{"compound": "intermetallic RhCu₅Al₂", "space_group": "R3̄m, no. 166", "method": "r2SCAN", "theoretical density [g/cm^3]": 7.951, "average nearest-neighbor distance ⟨d_NN⟩ [Å]": 2.464, "a-axis lattice constant [Å]": 4.103, "length of lattice vector c [Å]": 20.39, "average of the 14 shortest interatomic distances from the Rh site [Å]": 2.697}
{"compound": "SnSi3", "space_group": "P3m1", "method": "PBE", "theoretical density [g/cm^3]": 3.518, "average nearest-neighbor distance ⟨d_NN⟩ [Å]": 2.438, "a-axis lattice constant [Å]": 4.054, "length of lattice vector c [Å]": 6.732, "average of the 4 shortest interatomic distances from the Sn site [Å]": 2.566}
{"compound": "wurtzite mercury sulfide", "method": "r2SCAN", "theoretical density [g/cm^3]": 7.373, "a-axis lattice constant [Å]": 4.201, "length of lattice vector c [Å]": 6.856, "average of the 4 shortest interatomic distances from the Hg site [Å]": 2.572, "observed": "HgS (cinnabar, P3121): density 8.09 g/cm³"}
{"compound": "intermetallic Mo₂RhPt", "space_group": "P3m1, no. 156", "method": "PBEsol", "theoretical density [g/cm^3]": 13.69, "average nearest-neighbor distance ⟨d_NN⟩ [Å]": 2.713, "a-axis lattice constant [Å]": 2.750, "length of lattice vector c [Å]": 18.14, "average of the 12 shortest interatomic distances from the Mo site [Å]": 2.772}